{"formula": "zinc-blende GaP", "sg": "F-43m", "case": "Cu on Ga's site, charge -1, spin 1/2, about C1 symmetry, nucleus: P with 4 Ga at 2.36 to 2.39 Å, 5.93 Å from the atom with the most spin", "xc": "hybrid DFT (HSE06)", "remark": "the isotropic part lacks core polarization", "principal ³¹P hyperfine value (smallest in size) [MHz]": 16.7, "principal ³¹P hyperfine value (middle in size) [MHz]": 17.2, "principal ³¹P hyperfine value (largest in size) [MHz]": 54.5}